Calculated properties

Q: What does r²SCAN give for ordered In0.5Ga0.5P0.5As0.5 (Pmc21, no. 26)?
A: The density ρ is 4.993 g cm⁻³, the avg. NN distance rNN is 2.435 Å, the lattice parameter a is 4.077 Å, the cell parameter along the b axis is 7.077 Å, the lattice parameter c is 6.696 Å and the mean bond length at the As site for 4-fold coordination is 2.554 Å.